formula; symmetry; system; theory; result
Al2GaSe3; C2/m, monoclinic; -; r2SCAN+D3(BJ); directionally averaged hole effective mass (harmonic mean) 0.772 m_e
Ni3InN; Pm-3m; Zn substituting for In, 1 in 8; optB88-vdW; density of electronic states g(E) within roughly 0.4 eV on either side of the Fermi level 0.500 states/eV per atom
GaNi8Pt2; C2/m, monoclinic; -; PET-OMat-S (machine-learned potential); formation energy per atom -0.14 eV atom⁻¹
Al2Mo2Ti3C3; R3m, rhombohedral; neutral vacant Mo site (VMo) (site 1 of 2), supercell size: 40 atoms; r²SCAN; density of electronic states g(E) within roughly 0.4 eV on either side of the Fermi level 0.415 states/eV per atom
Ba3Au3In6Si2Ge; Fmm2; -; PET-OMat-S (machine-learned potential); formation energy per atom -0.48 eV atom⁻¹
Pd2AgSb; Fm-3m; -; r²SCAN; volume per atom 17.1 A^3/atom
V3Cr5; P4/mmm; (110) surface, 10.1 Å film; HISS; calculated band gap Eg 0.00 eV
Zn3SSe2; P31m, trigonal; -; r²SCAN; "calculated largest spacing between adjacent energy levels near the Fermi level 2.077 eV; calculated ε(lowest unoccupied) − ε(highest occupied) 2.077 eV"